First-principles data

bare Ta(110), Cl atom (bonded to 3 Ta of the surface; one of 3 alike) of reacted SiCl4 (split into ClSi (on Ta) and 3 × Cl (on Ta)), coverage 0.81 per nm²
functional: r2SCAN+rVV10
remark: other products may be lower
shortest bond length Cl-Ta (to the surface): 2.51 Å
longest bond length Cl-Ta (to the surface): 2.63 Å
height above the adsorbate-free surface's top heavy atom: 1.9 Å